DFT results

| Compound | System | Method | Remark | Result |
|---|---|---|---|---|
| Cu at the Ir(111)/Ti(0001) coincidence interface | one impurity atom per 1.02 nm², near-coincidence match of 16:13 surface cells, in-plane rotation 13.9°, misfit accommodated by straining the titanium 2.7% and 2.7% | RPBE | the same calculation in r2SCAN missed its lab check; an idealized interface, with no sites tried inside the Ti; the interface's composition is only metastable; a lower structure may exist; the conductor would break within itself first | Rice-Wang change in the work of separation per solute atom (negative if embrittling) (solute on the Ti fracture surface) -0.12 eV |
| Fe at the Σ5 (310)[001] symmetric tilt grain boundary in fcc Cu | one solute atom per 0.81 nm² | r2SCAN | only its sign was checked against measurements | Rice-Wang change in the work of separation per solute atom (negative if embrittling) (solute at its most stable site on either fracture surface) 0.18 eV; change in the work of separation per area (solute at its most stable site on either fracture surface) 0.04 J/m² |
| Ga at the Σ11 (113)[1-10] symmetric tilt grain boundary in fcc Al | one solute atom per 0.93 nm² | PBEsol | only its sign in r2SCAN was checked against measurements | Rice-Wang change in the work of separation per solute atom (negative if embrittling) (solute at its most stable site on either fracture surface) -0.27 eV |
| P in place of Ni at the Pnma-NiSi(010)/TaN(0001) coincidence interface, the latter Ta-terminated and WC-type | 1.42 nm² of interface per solute atom, surface cell ratio 5:19, relative rotation 7.4°, residual TaN strain 3.5% / -3% | PBEsol | the same calculation in r2SCAN missed its lab check; an idealized interface, with no sites tried inside the TaN; the conductor would break within itself first | Rice-Wang change in the work of separation per solute atom (negative if embrittling) (solute on the NiSi fracture surface) -1.28 eV |
| Si substituting for Cu at the metastable form of the coincidence interface of Al-terminated θ-CuAl2(001) with N-terminated WC-type TaN(0001) | one solute atom per 1.08 nm², matched at 3:15 surface cells, rotated by 15°, TaN strained by 0.1% and -3.7% | r2SCAN | this method missed its lab check; an idealized interface, with no sites tried inside the TaN; the clean interface may be only metastable; a lower structure may exist; the fracture surfaces are metastable; a lower, rearranged form isn't counted; may depend strongly on the coverage; the conductor would break within itself first | Rice-Wang change in the work of separation per solute atom (negative if embrittling) (solute on the CuAl2 fracture surface) 0.68 eV; change in the work of separation per area (solute on the CuAl2 fracture surface) 0.10 J/m² |
| Si substituting for Ir at the Σ3 (111)[1-10] symmetric tilt grain boundary in CsCl-type IrAl | one solute atom per 0.62 nm² | r2SCAN | not checked against measurements; the fracture surfaces are metastable; the host has moments that may be an artifact | Rice-Wang change in the work of separation per solute atom (negative if embrittling) (solute left where the cleavage finds it) -1.48 eV; change in the work of separation per area (solute left where the cleavage finds it) -0.38 J/m² |
| Mn replacing Co at the coincident-site interface formed by Si-terminated CoSi2(111) and N-terminated WC-type TaN(0001) | 0.86 nm² of interface per solute atom, surface cell ratio 7:12, relative rotation 10.9°, residual TaN strain -2.2% / -2.2% | RPBE | the same calculation in r2SCAN missed its lab check; an idealized interface, with no sites tried inside the TaN; a lower structure may exist; the clean interface may be only metastable; the conductor would break within itself first; the fracture surfaces are metastable | Rice-Wang change in the work of separation per solute atom (negative if embrittling) (solute on the CoSi2 fracture surface) 0.94 eV |
| Cr substituting for Al at the Σ3 (111)[1-10] symmetric tilt grain boundary in RhAl with the CsCl structure | areal solute density 1/0.61 nm⁻² | r2SCAN | not checked against measurements; the fracture surfaces are metastable | Rice-Wang change in the work of separation per solute atom (negative if embrittling) (solute at its most stable site on either fracture surface) -0.37 eV; change in the work of separation per area (solute at its most stable site on either fracture surface) -0.10 J/m²; free-surface segregation energy from a substitutional site in bulk RhAl (negative if bound) (solute at its most stable site on either fracture surface) -0.34 eV |
| W substituting for Cu at the (211) twin boundary in θ-CuAl2 | one solute atom per 0.74 nm² | r2SCAN | not checked against measurements; may depend strongly on the coverage | Rice-Wang change in the work of separation per solute atom (negative if embrittling) (solute at its most stable site on either fracture surface) 0.04 eV; change in the work of separation per area (solute at its most stable site on either fracture surface) 0.01 J/m²; free-surface segregation energy from a substitutional site in bulk CuAl2 (negative if bound) (solute at its most stable site on either fracture surface) -0.69 eV |
| IrAl(110)/O-terminated α-quartz SiO2(0001) coincidence interface with Cl substituted on Ir sites | 1.27 nm² of interface per solute atom, surface cell ratio 10:6, relative rotation 0°, residual SiO2 strain 1.4% / -0.6% | RPBE | the same calculation in r2SCAN missed its lab check; an idealized interface, with no sites tried inside the SiO2; the partner has distorted; the fracture surfaces are metastable; a lower, rearranged form isn't counted; the conductor would break within itself first; the bare oxygen-rich face may have a lower form | Rice-Wang change in the work of separation per solute atom (negative if embrittling) (solute on the IrAl fracture surface) -1.95 eV |
| Ru substituting for Si at the coincidence interface of C54 TiSi2(001) with two sheets of graphene | one solute atom per 0.59 nm², matched at 1:4 surface cells, rotated by 0.1°, graphene strained by -2.8% and -3.4%, with a the shortest axis and c the longest | rev-vdW-DF2 | the same calculation in r2SCAN missed its lab check; an idealized interface, with no sites tried inside the graphene; may depend strongly on the coverage; the fracture surfaces are metastable | Rice-Wang change in the work of separation per solute atom (negative if embrittling) (solute on the TiSi2 fracture surface) -0.09 eV |
| Ag at the Cu(111)/W(110) coincidence interface | one impurity atom per 1.11 nm², near-coincidence match of 10:8 surface cells, in-plane rotation 5.3°, misfit accommodated by straining the tungsten -0.3% and -2.3% | RPBE | the same calculation in r2SCAN missed its lab check; an idealized interface, with no sites tried inside the W; the conductor would break within itself first | Rice-Wang change in the work of separation per solute atom (negative if embrittling) (solute on the Cu fracture surface) -0.36 eV |
| interstitial F at the coincidence interface of B20 CoSi(001) with Ru(0001) | one solute atom per 0.96 nm², matched at 5:15 surface cells, rotated by 11.6°, Ru strained by 2.5% and -1.4% | r2SCAN | this method missed its lab check; an idealized interface, with no sites tried inside the Ru; r2SCAN probably overstates its magnetism; may not be fully relaxed; the host has moments that may be an artifact; the interface was relaxed in a higher electronic state; the conductor would break within itself first | Rice-Wang change in the work of separation per solute atom (negative if embrittling) (solute on the CoSi fracture surface) -3.67 eV; change in the work of separation per area (solute on the CoSi fracture surface) -0.61 J/m² |
| Sn segregant at the coincidence interface between Rh(111) and β-Si3N4(0001) | 1.56 nm² of interface per solute atom, surface cell ratio 25:3, relative rotation 30°, residual Si3N4 strain 2% / 2% | r2SCAN | this method missed its lab check; an idealized interface, with no sites tried inside the Si3N4; the host has moments that may be an artifact; the fracture surfaces are metastable | Rice-Wang change in the work of separation per solute atom (negative if embrittling) (solute on the Rh fracture surface) -0.87 eV; change in the work of separation per area (solute on the Rh fracture surface) -0.09 J/m² |
| Ge at the coincidence interface of Ru(0001) with Si-terminated 3C-SiC(111) | one solute atom per 0.76 nm², matched at 4:3 surface cells, rotated by 30°, SiC strained by 1.4% and 1.4% | RPBE | the same calculation in r2SCAN missed its lab check; an idealized interface, with no sites tried inside the SiC | Rice-Wang change in the work of separation per solute atom (negative if embrittling) (solute on the Ru fracture surface) -0.91 eV |
| W at the coincidence interface of Mo(110) with two sheets of graphene | one solute atom per 1.12 nm², matched at 16:22 surface cells, rotated by 6.2°, graphene strained by -0.1% and -2.6% | rev-vdW-DF2 | the same calculation in r2SCAN missed its lab check; an idealized interface, with no sites tried inside the graphene | Rice-Wang change in the work of separation per solute atom (negative if embrittling) (solute on the graphene fracture surface) 8.10 eV |